Simulation summary

4H-SiC in P63mc, Cl on C's site, 4H polytype, charge +2, spin 1/2, on the hexagonal site of C, about Cs symmetry, nucleus: Cl with 4 Si at 2.26 to 2.50 Å, part of the defect, 2.5 Å from the atom with the most spin by DFT-HSE06 (remark: the isotropic part lacks core polarization; in a test radical the isotropic part was over 25% off the all-electron value) → Fermi contact term for ³⁵Cl 66.9 MHz, anisotropic ³⁵Cl hyperfine parameter b (A∥ = a + 2b) 1.78 MHz